DFT results

Within rev-vdW-DF2, the band of the O-H stretch of hydrogen-bonded OH bonded to Si (one mode per cell) at the reacting site after the step O-Ru(C5H5)* + HCOOH → O-Ru(O2CH)* + CpH (earlier: RuCp2 binds at O-H and loses Cp as CpH) on Q³ α-cristobalite SiO2(101) surface (4.9 SiOH nm⁻²) (lateral cell size 1.6 nm²) (remark: the product may have lower forms) is found to have an avg. bond length (stretching bonds) of 0.989 Å.